Calculated properties

Compound & Space group & System & Theory & Distance from the F atom to its nearest neighbour, Al (charge +2) [Å] & Displacement of the F atom from the lattice site (charge +2) [Å] & Distance from the F atom to its nearest neighbour, Al (charge 0) [Å] & Displacement of the F atom from the lattice site (charge 0) [Å] \\
\hline
ordered In0.25Al0.75P & P-43m & F_P center, chemically ordered alloy & DFT-HSE06 & 1.92 & 0.85 & 1.88 & 1.26 \\